{"compound": "HfZr3Ge2", "space_group": "Fmm2", "method": "DFT (r2SCAN)", "principal EFG component V_zz at the Hf site [×10²¹ V/m²]": -4.21, "electric field gradient asymmetry η at the hafnium nucleus": 0.54, "size of the Hf NMR quadrupolar coupling C_Q [MHz]": 343, "frequency of the uppermost Hf NQR line [MHz]": 71.2, "principal EFG component V_zz at the Ge site [×10²¹ V/m²]": 13.4, "electric field gradient asymmetry η at the germanium nucleus": 0.02}
{"compound": "ScCu4Ga", "space_group": "F-43m", "method": "DFT (r2SCAN)", "principal EFG component V_zz at the Sc site [×10²¹ V/m²]": 0.00, "principal EFG component V_zz at the Cu site [×10²¹ V/m²]": -6.57, "electric field gradient asymmetry η at the copper nucleus": 0.00, "size of the Cu NMR quadrupolar coupling C_Q [MHz]": 34.9, "frequency of the uppermost Cu NQR line [MHz]": 17.5, "principal EFG component V_zz at the Ga site [×10²¹ V/m²]": 0.00}